Computed values

crystal; symmetry; functional; remark; formation energy [eV per atom]
MgSnN2; Pna2_1; r2SCAN; doubtful: two programs disagree under PBEsol; -0.5
ordered CoPTe0.75Se0.25; Pc; PBEsol; -; -0.4
In3Se4; R-3m; LDA; -; -0.5
Mg2Hg4Se5S; P1; r2SCAN; -; -0.7
Mg8Sb3AsN2; Amm2; r²SCAN+D4; doubtful: it includes the strain energy of another functional's geometry; -0.6
WFe2Al; P4/mmm; HSE06; doubtful: it includes the strain energy of another functional's geometry; 0.5
Zn4In4Ga3Ge; P1; SevenNet-l3i5 (machine-learned potential); -; 0.0
Mg4RhNi; P4/mmm; HSE06; doubtful: it includes the strain energy of another functional's geometry; -0.3
ordered Cu2HgSn0.5Ge0.5S4; Amm2; r²SCAN+D3(BJ); doubtful: it includes the strain energy of another functional's geometry; -0.4
ordered GeSe0.25Te0.5S0.25; Cm; PET-MAD-S 1.6 (machine-learned potential); -; -0.1
AuSnSb; P2_13; PBEsol; -; -0.2
IrSb2; P2_1/c; HSE06; doubtful: it includes the strain energy of another functional's geometry; -0.6